First-principles data

Ag solute at the Σ13 (431)/[-111] symmetrical tilt grain boundary of bcc Mo (one segregated atom for every 1.01 nm² of boundary) was studied in DFT-PBEsol (remark: the same calculation in r2SCAN missed its lab check), where its solute segregation energy to the lowest-energy site from a substitutional site in bulk Mo (negative if bound) equals -0.68 eV.